| compound | case | functional | remark | zinc-67 hyperfine interaction along the principal axis of weakest coupling [MHz] | zinc-67 hyperfine interaction along the principal axis of intermediate coupling strength [MHz] | principal component of A(⁶⁷Zn) with the largest absolute value [MHz] |
|---|---|---|---|---|---|---|
| B4 ZnO | Pt substituting for Zn (PtZn), charge +1, spin 1/2, about Cs symmetry, nucleus: Zn with 4 O at 1.96 to 2.01 Å, 3.05 Å from the atom with the most spin, mean of 2 alike | HSE06 | the isotropic part lacks core polarization | -6.28 | -7.05 | -8.70 |